compound, symmetry, functional, remark, ΔH_mix relative to SnSi2O6 (C222) and SnHf2O6 (C222) [meV per atom]
SnHfSiO6, "P2, #3", PBE, doubtful: it includes the strain energy of another functional's geometry, -3.682